Compound; Space group; System; Theory; Remark; Result
monoclinic hafnium oxide; -; hafnium-site calcium paired with an interstitial copper atom, charge -3; r²SCAN; such values missed their lab check; "initial-state O 1s BE shift vs. pristine bulk (one atom at 3.2 Å from the defect center, lower-valued of 2 distinct environments there) -0.81 eV; initial-state O 1s core-level binding energy shift relative to the pristine crystal for an atom 3.2 Å from the defect center (higher value of 2 inequivalent site types at that distance) -0.56 eV; initial-state O 1s core-level binding energy shift relative to the pristine crystal for an atom 3.4 Å from the defect center -0.92 eV; initial-state O 1s core-level binding energy shift relative to the pristine crystal for an atom 3.6 Å from the defect center -0.62 eV; initial-state O 1s core-level binding energy shift relative to the pristine crystal for an atom 4.1 Å from the defect center -0.81 eV"
HZO; Pc, monoclinic; hafnium-site lanthanum paired with hafnium-site titanium, polar orthorhombic phase, Hf and Zr in alternate (001) planes, charge -1; r²SCAN; such values missed their lab check; "initial-state O 1s core-level binding energy shift relative to the pristine crystal for an atom 1.0 Å from the defect center 0.17 eV; initial-state O 1s core-level binding energy shift relative to the pristine crystal for an atom 2.3 Å from the defect center -0.32 eV; initial-state O 1s BE shift vs. pristine bulk (one atom at 2.5 Å from the defect center, lower-valued of 2 distinct environments there) -0.11 eV; initial-state O 1s core-level binding energy shift relative to the pristine crystal for an atom 2.5 Å from the defect center (higher value of 2 inequivalent site types at that distance) 0.11 eV; initial-state O 1s core-level binding energy shift relative to the pristine crystal for an atom 2.6 Å from the defect center -0.45 eV; initial-state O 1s core-level binding energy shift relative to the pristine crystal for an atom 2.8 Å from the defect center -0.52 eV"
A-type lanthanum oxide; -; lanthanum-site aluminum paired with lanthanum-site silicon, charge -1; r²SCAN; such values missed their lab check; "initial-state O 1s core-level binding energy shift relative to the pristine crystal for an atom 3.7 Å from the defect center -0.36 eV; initial-state O 1s BE shift vs. pristine bulk (one atom at 4.1 Å from the defect center, lower-valued of 2 distinct environments there) 0.02 eV; initial-state O 1s core-level binding energy shift relative to the pristine crystal for an atom 4.1 Å from the defect center (higher value of 2 inequivalent site types at that distance) 0.64 eV; initial-state O 1s core-level binding energy shift relative to the pristine crystal for an atom 4.2 Å from the defect center -0.46 eV; initial-state O 1s core-level binding energy shift relative to the pristine crystal for an atom 5.1 Å from the defect center -0.38 eV"
monoclinic gallium oxide; -; gallium-site beryllium paired with oxygen-site sulfur, charge +3, on the O site with 4 Ga at 1.87 to 2.07 Å and the Ga site with 6 O at 1.94 to 2.07 Å; r²SCAN; such values missed their lab check; initial-state O 1s core-level binding energy shift relative to the pristine crystal for an atom 3.9 Å from the defect center 0.97 eV